Calculated properties

With r2SCAN with a full core hole, we obtain for an O atom (neighbours Ga at 1.87 Å (which has 4 O), Zn at 1.95 Å (4 O), Zn at 2.24 Å (5 O), In at 2.26 Å (6 O); 2.58 Å from the defect) at an O vacancy (charge +2; the missing O was bonded to 1 In, 1 Ga and 2 Zn; nearest metals Zn at 2.2 Å, Zn at 2.4 Å, Ga at 2.5 Å, In at 2.6 Å and Ga at 3.5 Å) in InGaZnO4 with an amorphous structure (1 eV broadening, energy scale calibrated to ZnO's measured peak) (remark: not checked against measurements; a learned potential made the glass) a X-ray absorption cross-section σ at O K-edge peak 1 of 2 of 1.45 Mb and an absolute height of the 2nd of 2 peaks in the oxygen K-edge absorption spectrum of 0.45 Mb.
With r2SCAN with half a core hole, we obtain for an O atom (of a hydroxyl; neighbours Ga at 1.89 Å (which has 5 O), In at 2.22 Å (6 O); H at 0.995 Å; 0.99 Å from the defect) at interstitial H (charge +1; as a hydroxyl; nearest metals Ga at 2.4 Å, Ga at 2.5 Å, In at 2.6 Å, In at 2.9 Å and In at 3.1 Å) in amorphous In-Ga-O with In:Ga = 1:2 (1 eV broadening, energy scale calibrated to ZnO's measured peak) (remark: not checked against measurements; a learned potential made the glass) an O K-edge peak absorption cross section (single peak) of 1.75 Mb.
Calculations on an O atom (of a hydroxyl; neighbours Zn at 2.05 Å (which has 4 O), In at 2.21 Å (6 O), Zn at 2.30 Å (5 O); H at 0.996 Å; 1.0 Å from the defect) at interstitial H (charge +1; as a hydroxyl; nearest metals Zn at 2.4 Å, In at 2.7 Å, In at 2.7 Å, Zn at 2.8 Å and In at 2.9 Å) in amorphous In-Zn-O with In:Zn = 2:1 (1 eV broadening, energy scale calibrated to ZnO's measured peak) with LAK with a full core hole on r2SCAN geometries (remark: not checked against measurements; a learned potential made the glass; includes a lasting rearrangement of the glass) yield a X-ray absorption cross-section σ at O K-edge peak 1 of 2 of 1.13 Mb and an absolute height of the 2nd of 2 peaks in the oxygen K-edge absorption spectrum of 1.50 Mb.
Calculations on an O atom (neighbours Ga at 1.84 Å (which has 4 O), Ga at 1.85 Å (5 O), In at 2.24 Å (5 O)) in amorphous In-Ga oxide (In:Ga = 1:5) (defect-free, quenched sample 3, 1 eV broadening, energy scale calibrated to ZnO's measured peak) with LAK with a full core hole on r2SCAN geometries (remark: not checked against measurements; a learned potential made the glass) yield a X-ray absorption cross-section σ at O K-edge peak 1 of 5 of 0.90 Mb, an absolute height of the 2nd of 5 peaks in the oxygen K-edge absorption spectrum of 1.04 Mb, a photoabsorption cross-section σ at the 3rd of 5 O K-edge peaks of 0.69 Mb, an oxygen K-edge X-ray absorption cross section at peak 4 of 5 of 0.56 Mb and an oxygen K-edge X-ray absorption cross section at peak 5 of 5 of 0.41 Mb.
Calculations on an O atom (neighbours Zn at 1.96 Å (which has 5 O), Zn at 1.98 Å (5 O), Ga at 2.00 Å (4 O), Zn at 2.02 Å (4 O)) in amorphous Ga-Zn oxide (Ga:Zn = 2:1) (defect-free, quenched sample 2, 1 eV broadening, energy scale calibrated to ZnO's measured peak) with r2SCAN with half a core hole (remark: not checked against measurements; a learned potential made the glass) yield a X-ray absorption cross-section σ at O K-edge peak 1 of 3 of 0.95 Mb, an absolute height of the 2nd of 3 peaks in the oxygen K-edge absorption spectrum of 1.03 Mb and a photoabsorption cross-section σ at the 3rd of 3 O K-edge peaks of 0.47 Mb.
With LAK with a full core hole on r2SCAN geometries, we obtain for an O atom (neighbours Ga at 1.88 Å (which has 4 O), Zn at 1.99 Å (4 O), Zn at 2.08 Å (5 O), Zn at 2.20 Å (4 O); 2.79 Å from the defect) at an O vacancy (charge 0; the missing O was bonded to 2 In and 2 Zn; nearest metals Zn at 1.4 Å, In at 1.8 Å, Zn at 2.3 Å, In at 3.1 Å and Zn at 3.2 Å) in amorphous In-Ga-Zn oxide (In:Ga:Zn = 1:3:2) (1 eV broadening, energy scale calibrated to ZnO's measured peak) (remark: not checked against measurements; a learned potential made the glass) a X-ray absorption cross-section σ at O K-edge peak 1 of 5 of 1.18 Mb, an absolute height of the 2nd of 5 peaks in the oxygen K-edge absorption spectrum of 0.68 Mb, a photoabsorption cross-section σ at the 3rd of 5 O K-edge peaks of 0.47 Mb, an oxygen K-edge X-ray absorption cross section at peak 4 of 5 of 0.48 Mb and an oxygen K-edge X-ray absorption cross section at peak 5 of 5 of 0.50 Mb.
Calculations on an O atom (neighbours Ga at 1.92 Å (which has 5 O), Zn at 1.94 Å (4 O), In at 2.10 Å (6 O)) in amorphous InGaZnO_x (In/Ga/Zn molar ratio 2/1/3) (defect-free, quenched sample 1, 1 eV broadening, energy scale calibrated to ZnO's measured peak) with LAK with a full core hole on r2SCAN geometries (remark: not checked against measurements; a learned potential made the glass) yield a X-ray absorption cross-section σ at O K-edge peak 1 of 3 of 1.13 Mb, an absolute height of the 2nd of 3 peaks in the oxygen K-edge absorption spectrum of 0.67 Mb and a photoabsorption cross-section σ at the 3rd of 3 O K-edge peaks of 0.48 Mb.
Calculations on an O atom (neighbours Ga at 1.79 Å (which has 4 O), In at 2.06 Å (6 O)) in amorphous InGaZnO_x (In/Ga/Zn molar ratio 2/3/1) (defect-free, quenched sample 2, 1 eV broadening, energy scale calibrated to ZnO's measured peak) with r2SCAN with a full core hole (remark: not checked against measurements; a learned potential made the glass) yield a X-ray absorption cross-section σ at O K-edge peak 1 of 3 of 1.00 Mb, an absolute height of the 2nd of 3 peaks in the oxygen K-edge absorption spectrum of 0.76 Mb and a photoabsorption cross-section σ at the 3rd of 3 O K-edge peaks of 0.30 Mb.
With r2SCAN with half a core hole, we obtain for an O atom (neighbours Ga at 1.82 Å (which has 4 O), Ga at 1.93 Å (5 O), Zn at 1.97 Å (4 O)) in amorphous Ga-Zn-O with Ga:Zn = 1:1 (defect-free, quenched sample 6, 1 eV broadening, energy scale calibrated to ZnO's measured peak) (remark: not checked against measurements; a learned potential made the glass) a X-ray absorption cross-section σ at O K-edge peak 1 of 3 of 0.98 Mb, an absolute height of the 2nd of 3 peaks in the oxygen K-edge absorption spectrum of 1.02 Mb and a photoabsorption cross-section σ at the 3rd of 3 O K-edge peaks of 0.67 Mb.